Calculations on intermetallic Ta3Ni4 (space group I4/mmm, no. 139) with r²SCAN+rVV10 yield a calculated band gap of 0.00 eV.

Calculations on CdZnS2 (space group Cm) with r²SCAN+D4 yield a V/N of 22.0 Å3/atom.

Calculations on Sc3AsTe3 (space group P21/m, no. 11) with optB86b-vdW yield a DOS within ~0.4 eV of EF of 0.223 states/eV per atom.

With PET-MAD-S 1.6 (machine-learned potential), we obtain for CsGeBiBr6 (space group P312) an arithmetic mean of the Voigt and Reuss shear moduli of 4.10 GPa, an E_VRH of 11.24 GPa, a C11 of 21.66 GPa, a C12 of 12.60 GPa, a C13 of 11.67 GPa and a C33 of 17.59 GPa.

Calculations on the cobalt platinum nickel silicide CoPtNiSi6 (space group P3m1, no. 156) with PBEsol yield a DOS within ~0.4 eV of EF of 0.199 states/eV per atom.

Calculations on an O-on-C substitution in Si5C (space group P2/m, no. 10) (1 of 4 replaced) with GFN1-xTB (tight binding) yield a DOS within ~0.4 eV of EF of 0.225 states/eV per atom.

Calculations on the (110) surface of MgTaRh2 (space group P4/mmm) (8.6 Å film) with r2SCAN (remark: doubtful: it includes the strain energy of another functional's geometry) yield a surface energy of 1.86 J m⁻².

Calculations on an As-on-S substitution (next to 2 Mo and 1 W) in tungsten titanium molybdenum sulfide W2TiMoS8 (space group Pmm2, no. 25) (1 of 32 replaced) with r²SCAN+D3(BJ) yield a DOS within ~0.4 eV of EF of 0.347 states/eV per atom.